Formula & Symmetry & System & Method & Remark & Surface energy σ [J/m^2] \\
\hline
cubic WMo2Tc (211) surface & Fm-3m, #225 & - & DFT (r2SCAN) & - & 3.07 \\
orthorhombic OF2 (120) surface & Aea2, #41 & - & r2SCAN+rVV10 & - & 0.09 \\
tetragonal GaGe2 (105) surface & I41/amd, #141 & - & DFT (r2SCAN) & - & 0.71 \\
tetragonal Li2In3Sn3 (112) surface & I-4m2, #119 & - & DFT (r2SCAN) & - & 0.58 \\
orthorhombic Mg2AgB3 (170) surface & Cmcm, #63 & - & DFT (r2SCAN) & - & 1.33 \\
tetragonal TiNbRu4Ga2 (111) surface & P4/mmm, #123 & - & DFT (PBEsol) & - & 2.74 \\
WMoS4 & P-6m2 & (10-14) surface & r2SCAN+rVV10 & may be polar & 1.37 \\
orthorhombic Zr3N4 (201) surface & Pnma, #62 & - & DFT (r2SCAN) & may be polar & 1.92 \\
triclinic SiPF7 (100) surface & P1, #1 & - & r2SCAN+rVV10 & - & 0.11 \\
NaGaSnN2 & P63mc & (10-13) surface & DFT (r2SCAN) & may be polar & 1.17 \\
cubic BaTaO3 (210) surface & Pm-3m, #221 & - & r2SCAN+rVV10 & - & 1.58 \\
Ta5W4B2 & Cmmm & (061) surface & DFT (r2SCAN) & - & 3.65 \\
tetragonal YPaO4 (111) surface & I41/amd, #141 & - & DFT (r2SCAN) & - & 1.13 \\
orthorhombic V3SiC (130) surface & Cmcm, #63 & - & DFT (r2SCAN) & - & 2.00 \\
orthorhombic CaDyLuTa2WN6 (100) surface & C2221, #20 & - & DFT (r2SCAN) & - & 2.13 \\
monoclinic ordered CuBSe0.5S1.5 (101) surface & C2, #5 & - & DFT (r2SCAN) & - & 0.42 \\
triclinic Mg4Zr15O34 (10-1) surface & P-1, #2 & - & DFT (r2SCAN) & - & 1.25 \\
rhombohedral Ba2PbSbO6 (10-14) surface & R-3, #148 & - & DFT (r2SCAN) & - & 0.69 \\
orthorhombic BiInO3 (310) surface & Pna21, #33 & - & DFT (r2SCAN) & - & 0.85 \\
orthorhombic NaLaRh2O6 (100) surface & Pmn21, #31 & - & DFT (r2SCAN) & - & 1.23 \\
rhombohedral BaSr3In5Ga3Ge15 (01-12) surface & R3, #146 & - & DFT (r2SCAN) & perhaps lowered by a distortion & 0.72 \\
PtP2 & R-3m & (10-14) surface & r2SCAN+D4 & - & 1.33 \\
monoclinic SiP6SeCl2 (001) surface & P21/c, #14 & - & r2SCAN+rVV10 & - & 0.09 \\
tetragonal Hg2GeSe4 (001) surface & I-4, #82 & - & r2SCAN+rVV10 & - & 0.38 \\